DFT results

rev-vdW-DF2 predicts that the band of the bend of CH bonded to two C and Hf (the 6th highest in wavenumber of 6 such; 6 modes per cell) at the reacting site after the step O-H* + HfCp2Cl2 → O-Hf(C5H5)2Cl* + HCl on (101)-oriented alpha-cristobalite SiO2 with 4.9 Q3 Si-OH surface sites per nm² (1.6 nm² surface cell) (remark: not checked against measurements; the product may have lower forms) has an infrared intensity (per cell, field normal to the surface) of 29 km/mol.